BaSrNi2Pb6 (Amm2) / DFT-PBEsol / calculated VBM–CBM gap: 0.00 eV